Calculated properties

formula; case; theory; remark; result
InSb; interstitial chromium; r2SCAN+rVV10; -; Bader charge of the Cr atom in charge state +1 0.64 e
interstitial H2 molecule in amorphous In-Ga-Zn oxide (In:Ga:Zn = 1:2:1); averaged over sites bordering voids; hybrid DFT (HSE06); "a learned potential made the glass; not checked against measurements"; "lowest reaction barrier for forming a metal–hydrogen bond and a hydroxyl from H2 in a single step at charge 0 0.55 eV; minimum activation energy for a single H2 diffusion jump in the 0 charge state 0.95 eV"